First-principles data

- RuCl2(CO)3 adsorbed on Al-terminated RuAl(100) precovered with 13.0 H per nm², 1.07 nm² cell: rev-vdW-DF2 (remark: the layer rearranges into a higher form than its reference, and a lower one may exist; it may split as it lands) closest Ru(ads)–Al(surf) contact 2.70 angstrom, closest O(ads)–Al(surf) contact 2.08 angstrom, closest Cl(ads)–Al(surf) contact 2.32 angstrom, longest Ru-C bond length in the adsorbate 2.03 angstrom, longest C-O bond length in the adsorbate 1.19 angstrom, longest Ru-Cl bond length in the adsorbate 2.55 angstrom